Calculated properties

compound	system	theory	remark	ΔE_rxn [eV]
an O vacancy near the interface of amorphous HfO2 on amorphous SiO2 (model 2)	1.2 Å into the amorphous SiO2 from interface 1, total charge 0, reaction: Si-Si + HF → Si-F + H-Si	r²SCAN+rVV10	one path at one site in one model; an end point may not be fully relaxed; may include a change elsewhere in the stack; the reactants have a lower arrangement; the products have a lower arrangement; not checked against measurements	-0.42
an N vacancy near the interface of Si3N4 on Si(001)	0.5 Å into the Si from interface 2, total charge +1, reaction: among the atoms of the N vacancy + H2, a step that breaks Si-Si and H-H and forms Si-H, Si-H and Si-H	DFT (r2SCAN)	one path at one site in one model; not checked against measurements	-1.07
near-interface Ge dangling bond with two Si and one Ge back-bonds at SiO2 on strain-relaxed Si0.25Ge0.75(001)	1.4 Å into the Si0.25Ge0.75 from interface 1, total charge 0, reaction: Ge-H → bare Ge + H in a nearby bond	RPBE	one path at one site in one model; the same calculation in HSE06 missed its lab check	1.45
a Ge dangling bond (backed by three Ge) near the interface of GeO2 on Ge(001)	0.9 Å into the Ge from interface 1, total charge 0, reaction: Ge-H + NH3 → Ge-NH2 + H2	RPBE	one path at one site in one model; an end point may not be fully relaxed; not checked against measurements	0.13